Simulation summary

- tellurium dioxide (space group P212121), substitutional nickel on the tellurium site, with 25% nickel: B3LYP calculated widest gap in the density of states around EF 2.320 eV, calculated energy separation between the highest filled and lowest empty states 2.320 eV, total magnetization of the cell 2 μ_B, max. atomic spin moment ms 1.692 μ_B [measured: undoped TeO2 (amorphous): optical gap 3.44 eV]
- CaRhSn2 (space group Cmcm), (001) slab, 3.7 Å slab: LDA D(E) averaged from about 0.2 eV below to about 0.2 eV above EF 1.099 states/eV per atom